Simulation summary

Calculations on Au1 Li1 Pt1 Ti1 [I4̄m2, No. 119] (same cell size and shape as TiPtAuCu) with r²SCAN yield an average nearest-neighbor distance of 2.744 Å and a mean distance between the lithium site and the 12 closest atoms of 2.755 Å.

With r²SCAN, we obtain for Hf3Ta2NbC6 [P-3m1] (on the lattice of Ti3Ta2NbC6) an average nearest-neighbor distance of 2.189 Å and a mean distance between the hafnium site and the 6 closest atoms of 2.225 Å.

With HSE06, we obtain for Ba4 I1 Sb1 Te2 [I4/mmm, No. 139] (same cell size and shape as Ba₄SbTe₂Br) an average nearest-neighbor distance of 3.438 Å and a mean distance between the iodine site and the 6 closest atoms of 3.572 Å.

Calculations on Nb1 O1 [Pm3̄m, No. 221] (under uniaxial strain of +1% in the [111] direction, other dimensions fixed) with r²SCAN yield an average nearest-neighbor distance of 2.116 Å, a minimum distance from O to its nearest neighbors of 2.116 Å and a longest O bond length in the first coordination shell of 2.116 Å.

With PBEsol, we obtain for PtIrCu2 [Fm-3m] (on the lattice of PtAgCu2) an average nearest-neighbor distance of 2.601 Å and a mean distance between the iridium site and the 8 closest atoms of 2.601 Å.

With r²SCAN, we obtain for SrZrSO6 [P312] (+2.4% shear strain between [11-20] and [0001]) an average nearest-neighbor distance of 1.818 Å, a minimum distance from Zr to its nearest neighbors of 2.086 Å and a longest Zr bond length in the first coordination shell of 2.090 Å.

With r²SCAN, we obtain for Ba1 Ga1 Mg1 [P4/nmm, No. 129] (same cell size and shape as BaMgSi) an average nearest-neighbor distance of 3.034 Å and a mean distance between the gallium site and the 4 closest atoms of 2.814 Å.

With r²SCAN, we obtain for Cu1 In1 S2 [P4̄m2, No. 115] (same cell size and shape as CuInSe₂) an average nearest-neighbor distance of 2.486 Å and a mean distance between the sulfur site and the 4 closest atoms of 2.520 Å.

Calculations on Ag1 F6 Hf1 Rb1 [P312, No. 149] (same cell size and shape as KAgHfF₆) with r²SCAN yield an average nearest-neighbor distance of 2.129 Å and a mean distance between the rubidium site and the 6 closest atoms of 2.724 Å.

Calculations on F6 Y1 Zr1 [Fm3̄m, No. 225] (same cell size and shape as ScZrF₆) with r²SCAN yield an average nearest-neighbor distance of 2.032 Å and a mean distance between the yttrium site and the 6 closest atoms of 2.101 Å.

Calculations on P1 S3 Tl1 [Immm, No. 71] (same cell size and shape as CsPS₃) with HSE06 yield an average nearest-neighbor distance of 2.295 Å and a mean distance between the thallium site and the 10 closest atoms of 3.729 Å.

With r²SCAN, we obtain for Lu1 Pd2 Sn1 [Fm3̄m, No. 225] (applied [001]–[110] shear of +0.75%) an average nearest-neighbor distance of 2.871 Å, a minimum distance from Sn to its nearest neighbors of 2.867 Å and a longest Sn bond length in the first coordination shell of 2.906 Å.

Calculations on Rb2SrIn [P4/mmm] (on the lattice of Ba2SrIn) with r²SCAN yield an average nearest-neighbor distance of 3.875 Å and a mean distance between the rubidium site and the 13 closest atoms of 4.182 Å.

With r²SCAN, we obtain for As1 Pd1 Y1 [F4̄3m, No. 216] (same cell size and shape as YPdSb) an average nearest-neighbor distance of 2.848 Å and a mean distance between the arsenic site and the 4 closest atoms of 2.848 Å.

With r²SCAN, we obtain for Al3 As1 B1 P3 [Pmm2, No. 25] ((001) plane strained biaxially by +1.5%, remaining dimensions unchanged) an average nearest-neighbor distance of 2.230 Å, a minimum distance from As to its nearest neighbors of 2.412 Å and a longest As bond length in the first coordination shell of 2.427 Å.

With r²SCAN, we obtain for Ge1 Zr1 [Cmcm, No. 63] ((001) plane strained biaxially by +3%, remaining dimensions unchanged) an average nearest-neighbor distance of 2.749 Å, a minimum distance from Zr to its nearest neighbors of 2.805 Å and a longest Zr bond length in the first coordination shell of 3.121 Å.

Calculations on Au1 Co1 P1 [P4/nmm, No. 129] (same cell size and shape as RhCoP) with r²SCAN yield an average nearest-neighbor distance of 2.218 Å and an average distance from the Au site to its first coordination shell of 2.355 Å.

Calculations on YMn2Ga2C [P4/mmm] (-3% uniaxial strain along [100], other dimensions held) with r²SCAN yield an average nearest-neighbor distance of 2.255 Å, a minimum distance from Y to its nearest neighbors of 2.771 Å and a longest Y bond length in the first coordination shell of 3.424 Å.

Calculations on ordered Ti₀.₅Zr₀.₅Cu [P4mm, No. 99] (same cell size and shape as HfZrCu₂) with r²SCAN yield an average nearest-neighbor distance of 2.709 Å and a mean distance between the titanium site and the 5 closest atoms of 2.711 Å.

Calculations on CaPdTe [I41md] (on the lattice of SrPdTe) with r²SCAN yield an average nearest-neighbor distance of 2.890 Å and a mean distance between the calcium site and the 12 closest atoms of 3.473 Å.

With r²SCAN, we obtain for MoSi2-type Zr₂Pd (applied [110]–[001] shear of +4.5%) an average nearest-neighbor distance of 2.821 Å, a minimum distance from Zr to its nearest neighbors of 2.821 Å and a longest Zr bond length in the first coordination shell of 3.702 Å.

With r²SCAN, we obtain for Al1 In4 P2 Sb3 [Cm, No. 8] ((001) plane strained biaxially by +1%, remaining dimensions unchanged) an average nearest-neighbor distance of 2.599 Å, a minimum distance from Al to its nearest neighbors of 2.384 Å and a longest Al bond length in the first coordination shell of 2.700 Å.

With PBEsol, we obtain for ordered In₀.₅Ga₀.₅N [R3̄m, No. 166] (same cell size and shape as ScGaN₂) an average nearest-neighbor distance of 2.144 Å and a mean distance between the indium site and the 6 closest atoms of 2.241 Å.

With r2SCAN+D3(BJ), we obtain for As1 H1 Si1 [R3m, No. 160] (same cell size and shape as SiPH) an average nearest-neighbor distance of 1.756 Å and a mean distance between the arsenic site and the 3 closest atoms of 2.307 Å.